First-principles data

rhombohedral BrCsIK in R3m, #160, +2% uniaxial deformation along [0001]
functional: PBEsol+D3
calculated electronic band gap: 3.9 eV